HISS gives regular O site near the interface between amorphous InGaZnO4 and amorphous SiO2 on top of it (0.1 Å into the amorphous SiO2 from interface 2, total charge +1, reaction: O-H → H on another O, sought towards the channel's middle) (remark: one path at one site in one model; not checked against measurements) a forward barrier of 0.87 eV, a reverse barrier of 1.32 eV and a reaction energy (final less initial state) of -0.45 eV.
r²SCAN + T-matrix and Boltzmann transport predicts that P on Al's site in alpha-Al2O3 [R-3c] (charge +2, no free-carrier scattering, 1e20 defects/cm³) (remark: this method missed its lab check on dopants that give free carriers; the defect's scattering is probably a little low) has a mean phonon-defect scattering rate (2 THz) of 0.18 ns⁻¹, a mean phonon-defect scattering rate (3 THz) of 1.1 ns⁻¹, a mean phonon-defect scattering rate (4 THz) of 4.3 ns⁻¹, a mean phonon-defect scattering rate (6 THz) of 63 ns⁻¹, a mean phonon-defect scattering rate (8 THz) of 100 ns⁻¹ and a mean phonon-defect scattering rate (12 THz) of 130 ns⁻¹.
r²SCAN with half a core hole predicts that an O atom (neighbours In at 2.08 Å (which has 5 O), In at 2.14 Å (5 O), In at 2.23 Å (5 O), In at 2.26 Å (6 O)) in In2O3 with an amorphous structure (no defects, quench #3, broadening = 1 eV, energy calibrated to expt. ZnO peak) (remark: not checked against measurements; a learned potential made the glass) has a peak cross-section of the O K-edge absorption (1st of 3 peaks) of 1.19 Mb, a peak cross-section of the O K-edge absorption (2nd of 3 peaks) of 0.93 Mb and a peak cross-section of the O K-edge absorption (3rd of 3 peaks) of 0.40 Mb.
r²SCAN gives P at the (11-21)[1-100] symmetric tilt grain boundary in hcp Ru (substituting for Ru, 2.39 solute atoms per nm²) a shortest P-Ru distance of 2.37 Å, a Bader charge of the P solute of -0.23 e and an expansion normal to the boundary, relative to the clean one of -0.04 Å.
transition-state theory on r²SCAN+rVV10 gives the reaction Ga-O + H2O → Ga-OH + H-O of one molecule with one Ga-O bond in amorphous-phase Ga2O3 (attack at the Ga of one GaO4 unit, 1.82 Å bond taken as typical, leaving O shared by 3 Ga at 119° and 133° to this bond) (remark: not checked against measurements; a learned potential made the glass; other bonds change too; the attacked bond doesn't fully break; no tunnelling or back reaction) a log10 of the prefactor in s⁻¹ (including the zero-point term, 25 °C) of 13.6, a log10 of the prefactor in s⁻¹ (including the zero-point term, 400 °C) of 13.4 and a log10 of the prefactor in s⁻¹ (including the zero-point term, 900 °C) of 13.4.
r²SCAN on HSE06 geometries gives an Ag_Zn center in zinc oxide ZnO (charge 0, spin 1/2, about C3v symmetry, nucleus: O with 4 Zn at 1.97 Å, 4.96 Å from the atom with the most spin, mean of 3 alike) (remark: in a test radical the isotropic part was over 25% off the all-electron value) an isotropic ¹⁷O hyperfine coupling a of -3.24 MHz and an axial ¹⁷O hyperfine coupling b (A∥ = a + 2b) of -2.51 MHz.
r²SCAN gives SiGe (F-43m) with P on 1.56% of the Si sites (3.7×10²⁰ cm⁻³) (ordered alloy, periodic array of neutral dopants, at the undoped r2SCAN lattice, no spin-orbit coupling) (remark: the same calculation in HSE06 missed its lab check) a theoretical change in the band gap on doping (between the host-like band edges) of -0.012 eV.
rev-vdW-DF2//r²SCAN+rVV10 predicts that Si2Cl6 adsorbed on bare rutile TiO2(110) (coverage 0.87 per nm², intact) (remark: not checked against measurements; depends on the slab's thickness; at best metastable, as a reacted form is lower in r2SCAN+rVV10) has an adsorption energy (negative if bound) of -0.65 eV.
rev-vdW-DF2 with HSE06 band edges predicts that a C_Al center in ordered In0.75Al0.25As [P-43m, no. 215] (ordered alloy, elemental reference states for all atomic chemical potentials) (remark: not checked against measurements) has a formation energy with Fermi level in mid gap of 4.57 eV and a most stable charge with Fermi level in mid gap of 1 e.
ωB97M-V/SMD//B3LYP-D4 predicts that the aqueous-phase attack of the OH⁻ ion that cleaves the Si–N bond of Si(NH2)2F-N(SiH3)2 (a cluster representing silicon nitride) (associative attack at 1 molar etchant, with 3 more water molecules included explicitly) (remark: this method missed its lab check) has an electronic energy of the reactant complex relative to the separated reactants of -35.6 kJ/mol, an electronic energy of the first transition state relative to the separated reactants (Si-O forms and H transfer) of -26.1 kJ/mol, an electronic energy of the intermediate relative to the separated reactants (adduct) of -101.6 kJ/mol, an electronic energy of the second transition state relative to the separated reactants (Si-N breaks) of -42.3 kJ/mol and an electronic energy of the product complex relative to the separated reactants of -99.5 kJ/mol.
CCSD(T)//PBE0-D3(BJ) predicts that the gas-phase reaction Ni(dmap)2 + H2 → NiH(dmap) + Hdmap (dmap: 1-dimethylamino-2-propoxo) (remark: not checked against measurements; the saddle lies below the separated products; a ground state's spin is unsure; the products need a change of spin; oxidative addition wasn't searched) has an activation enthalpy at 298 K (one step, from separated reactants) of 165.3 kJ/mol.
PBEsol predicts that Sn-doped polar orthorhombic HfO2 (Pca2₁) with Sn on 18.8% of cation sites (cell and ions relaxed to zero stress, single Hf26Sn6O64 SQS cell) (remark: not checked against measurements; uncertain, as one strain is very soft) has a Hill bulk modulus of 166 GPa and a Hill shear modulus of 100 GPa.
RPBE gives the Σ39 (752)[-111] symmetric tilt grain boundary in CsCl-type NiAl (remark: not checked against measurements) a grain boundary energy of 0.998 J/m².
scalar-relativistic MP2 gives a free pair of neutral oxygen and iridium atoms (lowest electronic state found, relative to the separated-atom limit) (remark: not checked against measurements) an interaction energy (0.2 Å apart) of 9600.1 eV, an interaction energy (0.25 Å apart) of 5913.6 eV, an interaction energy (0.3 Å apart) of 3832.9 eV, an interaction energy (0.35 Å apart) of 2554.3 eV, an interaction energy (0.4 Å apart) of 1764.1 eV and an interaction energy (0.45 Å apart) of 1257.3 eV.
r²SCAN gives interstitial O in amorphous InGaZnO4 (at a site where it rests at charge 0 as a peroxide ion, with O bonded to Zn at 1.95 Å, Zn at 2.06 Å, and O bonded to Ga at 1.90 Å, In at 2.32 Å) (remark: a learned potential made the glass; not checked against measurements, and a related check on crystals missed; a single hole may be bound too weakly; one site in one model) an effective correlation energy U of -1.06 eV.
PBEsol on r²SCAN geometries gives slip by 1/2[1-10] on (111) in cobalt silicide CoSi2 [Fm-3m, no. 225] (slip between atomic layers 1.52 Å apart, 3% tension along the plane normal, energies as enthalpies at fixed normal stress) (remark: not checked against measurements) a unstable stacking fault energy (also relaxed sideways) of 1572 mJ/m².
r²SCAN predicts that antipolar orthorhombic Pbca HfO2 with a cerium cation fraction of 6.25% (epitaxial constraint: polar phase (111), biaxial strain +3%, orientation of lowest energy for this phase, 1 SQS, Hf30Ce2O64) (remark: not checked against measurements) has a shortest edge of the pseudocubic cell of 5.116 Å, a middle edge of the pseudocubic cell of 5.144 Å and a longest edge of the pseudocubic cell of 5.314 Å.
r²SCAN gives a free-standing 0.59 nm diameter [100] nanowire of intermetallic IrAl [Pm-3m, no. 221] (6 atoms/cell, cell formula Al3Ir3) (remark: magnetic here, unlike the bulk, perhaps spuriously; functionals differ widely on its moments; its moments gain little, and may vanish with more k-points; a lower magnetic state may have been missed) a largest atomic magnetic moment of 0.37 μB, a lowest atomic magnetic moment (negative if opposed to the largest) of -0.02 μB and a net sum of the atomic magnetic moments (per 6-atom cell) of 0.76 μB.
rev-vdW-DF2 predicts that the reaction Ta((CH3)3CN)(NH3)* → Ta((CH3)3CN)* + NH3* on N-terminated ε-TaN(10-11) (remark: this method missed its lab check; the barrier may be too low, as DFT didn't follow the whole path) has an activation barrier from the adsorbed reactant of 0.69 eV.
optB88-vdW//rev-vdW-DF2 gives an adlayer of atomic Si on Si-terminated HfSi(210) (axes b < c < a) (1.07 nm² cell) (remark: not checked against measurements; lies above a mixture of thinner and denser layers in rev-vdW-DF2) a mean formation energy per adsorbate (3.7 per nm², against SiH4(g) and H2(g)) of -0.06 eV, a mean formation energy per adsorbate (5.6 per nm², against SiH4(g) and H2(g)) of -0.04 eV, a mean formation energy per adsorbate (7.5 per nm², against SiH4(g) and H2(g)) of -0.07 eV, a mean formation energy per adsorbate (9.4 per nm², against SiH4(g) and H2(g)) of -0.11 eV, a mean formation energy per adsorbate (11.2 per nm², against SiH4(g) and H2(g)) of -0.12 eV and a mean formation energy per adsorbate (13.1 per nm², against SiH4(g) and H2(g)) of -0.13 eV.
B2GP-PLYP-D3(BJ)//ωB97X-D3(BJ) gives the appearance of F⁺ from gaseous AlF2Cl under electron impact (co-products: AlFCl + 2 e⁻) (remark: not checked against measurements) a thermochemical threshold energy at 0 K of 23.94 eV.
transition-state theory on r²SCAN+rVV10 predicts that the reaction RuCp2 → C10H9Ru* + H* (by C-H scission; RuCp2 = bis(cyclopentadienyl)ruthenium) on bare Pt(111) (1.07 nm² cell, gas at 10 Pa) (remark: this method missed its lab check on sticking probabilities; a higher saddle may lie on the way; crowded by its periodic images; its electronic state is in doubt; the adsorbed molecule has a nearly broken bond; with estimated vibrations) has a Arrhenius activation energy of the reaction from the adsorbed state (250 °C) of 0.75 eV, a log10 of the prefactor of the reaction from the adsorbed state in s⁻¹ (250 °C) of 13.7 and a log10 of the rate constant of the reaction from the adsorbed state in s⁻¹ (250 °C) of 6.5.
r²SCAN+rVV10 predicts that N2 adsorbed on an α-cristobalite SiO2(101) slab carrying 4.9 Si-CH3 per nm² (molecularly adsorbed at 0.61 per nm²) has a shortest nonbonded distance from adsorbate N to surface H of 2.88 Å and a largest change in N-N bond length on adsorption of 0.000 Å.
r²SCAN on HSE06 geometries gives a Sc_i center in Si (charge +1, spin 1, about C3v symmetry, nucleus: Si with 4 Si at 2.32 to 2.49 Å and 1 Sc at 2.51 Å, 2.51 Å from the atom with the most spin, mean of 3 alike) (remark: the ground state is unsure; the isotropic part lacks core polarization) an isotropic ²⁹Si hyperfine coupling a of -22.2 MHz and an axial ²⁹Si hyperfine coupling b (A∥ = a + 2b) of -2.01 MHz.
ωB97M-V/C-PCM//B3LYP-D4 gives the splitting of the Si–N linkage of Si(OSiH3)(NH2)2-NHSiH3 (a molecular model of silicon oxynitride) by the F⁻ anion in aqueous media (associative attack at 1 molar etchant, with 3 more water molecules included explicitly) (remark: this method missed its lab check; in ωB97M-V/SMD it lies below a neighboring minimum, so is no barrier from that side) a Gibbs energy of the second transition state relative to the separated reactants (H transfer, 25 °C) of 70.3 kJ/mol.
scalar-relativistic r²SCAN gives an isolated pair of neutral Y and Lu atoms (lowest electronic state found) a highest occupied orbital energy (2.4 Å apart) of -3.16 eV and a highest occupied orbital energy (2.6 Å apart) of -3.28 eV.
r²SCAN+rVV10 predicts that SiH4 adsorbed on hydroxylated tetragonal SrTiO3(001), SrO-terminated, with 3.3 OH bridging two Sr and 3.3 lattice OH per nm² (molecularly adsorbed at 0.83 per nm²) (remark: the real surface's reconstruction is left out; the surface is metastable, as it has a lower form) has a net Bader charge on the adsorbate of 0.03 e and a vacuum level shift on adsorption of 0.88 eV.
B2GP-PLYP-D3(BJ)//ωB97X-D3(BJ) gives the reaction InH(OH2)(g) + e⁻ → In(OH2)⁻(g, weakly bound fragment complex) + H(g) (remark: not checked against measurements) a thermochemical threshold energy at 0 K of 2.06 eV.
HSE06 on r²SCAN geometries predicts that an O atom (bonded to 2 In, 1 Ga and 1 Zn at 1.97 to 2.25 Å) in amorphous In-Ga-Zn oxide (In:Ga:Zn = 3:1:2) (defect-free, quenched sample 5) (remark: such values missed their lab check; a learned potential made the glass) has a quadrupole coupling C_Q of ¹⁷O of 2.22 MHz.
RPBE//rev-vdW-DF2 gives CH2NH(ads) → CHNH(ads) + H(ads) on the Mo(111) surface an activation barrier from the adsorbed reactant of 0.60 eV and an energy of the transition state relative to the gas-phase reactant of -1.00 eV.
r²SCAN gives wurtzite AlN with Zn on 16.7% of the cation sites and Zr on 16.7% of the cation sites ((0001) film at -3% biaxial strain, one quasi-random Al32Zn8Zr8N48 cell, single domain) (remark: the same calculation in r2SCAN+rVV10 missed its lab check) a piezoelectric constant d33,f of a clamped film (along its normal) of 4.00 pm/V.
ωB97M-V//ωB97X-D3(BJ) predicts that VBr⁻ formation by gas-phase elimination of atomic O from VOBr⁻ (remark: not checked against measurements; unsure, as CCSD(T) disagrees; a ground state's spin is unsure) has a dissociation energy at 0 K of 6.82 eV.